- a-HfO2 (6.7 OH/nm²), reaction O-H* + ZrCl4 → O-ZrCl3* + HCl at a full inhibitor layer of (dimethylamino)trimethylsilane (bound by SiMe3(NMe2) + H* → SiC3H9* + C2H7N; 2.5 per nm²), less one molecule per cell,, supercell area of 1.19 nm²: r2SCAN+rVV10 (remark: one patch of a glass that a learned potential made) Bader atomic charge of the Zr atom taking part in the reaction, at the transition state 2.53 e, Bader atomic charge of the Cl atom taking part in the reaction, at the transition state -0.71 e